Computed values

Within r2SCAN-D4//ωB97X-D3(BJ), the gas-phase dissociation RhCp(CO)(SMe2) → RhCp(SMe2) + CO (remark: not checked against measurements; a ground state's spin is unsure) is found to have an energy required to break the bond at T = 0 K of 2.68 eV.
Within PBE0-D3(BJ)//ωB97X-D3(BJ), gas-phase Mo(C$_{2}$H$_{4}$)(CO)$_{4}$ fragmentation yielding Mo(C$_{2}$H$_{4}$)(CO)$_{3}$ and CO (remark: not checked against measurements) is found to have an energy required to break the bond at T = 0 K of 1.70 eV.